orthorhombic Mg3CdO4 [Pmn2_1], Na substituting for Mg (Na_Mg) (site 2 of 2), 1 in 12; r2SCAN-L; net spin moment of the cell: 1 μB; largest spin moment on one atom: 0.137 μB
rhombohedral K3ScCl6 [R-3], neutral Sc on the K site (Sc_K) (site 1 of 2), 30-atom cell; PBEsol+SOC; net spin moment of the cell: 2 μB; largest spin moment on one atom: 0.664 μB; largest orbital moment on one atom, in size: 0.021 μB
tetragonal magnesium indium selenide [P-42m], neutral Mg vacancy (V_Mg), 28-atom cell; TASK; net spin moment of the cell: 2 μB; largest spin moment on one atom: 0.333 μB
chalcopyrite CuGaTe2 [I-42d], Mn substituting for Cu, 1 in 8; v2-sregTM; net spin moment of the cell: 4.066 μB; largest spin moment on one atom: 3.956 μB
rock-salt lead selenide, Mo substituting for Pb (Mo_Pb), 1 in 16; r2SCAN+rVV10 (remark: doubtful: the moment doesn't fit the electron count, so bands are partly filled on this k-mesh); net spin moment of the cell: 3 μB; largest spin moment on one atom: 2.355 μB
LaF2I [R-3m], neutral I vacancy, 32-atom cell; rVV10; net spin moment of the cell: 1 μB; largest spin moment on one atom: 0.105 μB
monoclinic In2Ga2AlN5 [Cm], C substituting for N (C_N) (next to 2 Ga and 2 In), 1 in 25; r2SCAN meta-GGA; net spin moment of the cell: 1 μB; largest spin moment on one atom: 0.390 μB
trigonal In3Ga5Sb8 [P3m1], neutral In vacancy (V_In) (site 3 of 3), 48-atom cell; DFT (PBEsol) (remark: doubtful: the moment doesn't fit the electron count, so bands are partly filled on this k-mesh); net spin moment of the cell: 0.581 μB; largest spin moment on one atom: 0.075 μB
tetragonal RbCuO [I4/mmm], Ra substituting for Rb (Ra_Rb), 1 in 12; r2SCAN+D4 (remark: doubtful); net spin moment of the cell: 0.333 μB; largest spin moment on one atom: 0.007 μB
Zn7SSe6 [Imm2], neutral Zn vacancy (site 2 of 4), 28-atom cell; r2SCAN+D4 (remark: doubtful); net spin moment of the cell: 0.272 μB; largest spin moment on one atom: 0.097 μB
hexagonal Y3CuGeS7 [P6_3], As substituting for S (As_S) (site 3 of 3), 1 in 14; r2SCAN+D3(BJ)-ATM; net spin moment of the cell: 1 μB; largest spin moment on one atom: 0.262 μB
BaCu3O4 [Cmmm], W substituting for Cu (site 1 of 2), 1 in 12; r2SCAN meta-GGA (remark: doubtful: the moment doesn't fit the electron count, so bands are partly filled on this k-mesh); net spin moment of the cell: 3.176 μB; largest spin moment on one atom: 0.528 μB
InSbF6 [C2/m], Ti substituting for In, 1 in 4; DFT (PBEsol) (remark: doubtful: it relaxed to a cell whose proportions differ from the given one's by over 8%); net spin moment of the cell: 1 μB; largest spin moment on one atom: 0.539 μB
rhombohedral MgCdZn4S6 [R3], neutral Cd vacancy (V_Cd), 48-atom cell; r2SCAN+rVV10; net spin moment of the cell: 2 μB; largest spin moment on one atom: 0.266 μB
W2CrTeO12 [P1], neutral W vacancy (5-fold site), 32-atom cell; BEEF-vdW; net spin moment of the cell: 6 μB; largest spin moment on one atom: 1.417 μB
defect chalcopyrite HgAl2S4, neutral Al vacancy (V_Al) (site 1 of 2), 35-atom cell; DFT (PBEsol); net spin moment of the cell: 1 μB; largest spin moment on one atom: 0.210 μB